DFT results

Crystal & Symmetry & System & Theory & Remark & Result & expt. \\
\hline
GaAlPSb & Pmm2 & +3% biaxial strain in the (010) plane, other dimensions held & HSE06 & - & theoretical direct gap Eg,dir 0.745 eV & - \\
ordered Sr0.25Ca0.75S & R-3m, No. 166 & - & DD-RSH-CAM & - & theoretical direct gap Eg,dir 4.971 eV & - \\
Ruddlesden-Popper Sr3Fe2O6 & I4/mmm, No. 139 & - & r2SCAN+rVV10 & not the ground state & theoretical band-gap energy 0.00 eV & - \\
RuPt & P4/mmm & +3.6% shear strain between [100] and [001] & r2SCAN & - & average distance from each atom to its closest neighbor 2.701 Å; smallest first-neighbour distance of platinum 2.701 Å; longest Pt–X distance (X = first-shell neighbor) 2.771 Å & - \\
YPb2 & Cmcm, No. 63 & +1.5% biaxial strain in the (100) plane & r2SCAN & - & lowest optical-branch frequency at the BZ center (negative for an imaginary mode) 29.02 cm^-1 & - \\
wurtzite BP & P63mc & - & PBEsol & - & stiffness matrix element C44 133.7 GPa; Hill-averaged Poisson ratio 0.135; longitudinal sound velocity vl (polycrystalline) 11.37 km s⁻¹; vt (polycrystal) 7.388 km s⁻¹; θD from the mean sound velocity 1067 K & BP (F-43m): Poisson's ratio = 0.19; BP (adamantine, F-43m): Debye temperature = 975 K (single crystal) \\
Ag5Li & Pmmm, No. 47 & - & AM05 & doubtful: it includes the strain energy of another functional's geometry & E_form -0.06 eV/atom & - \\
Ba2AgAuO4 & C2/m & - & PBEsol & doubtful & electron effective mass m* 0.67 m₀ & - \\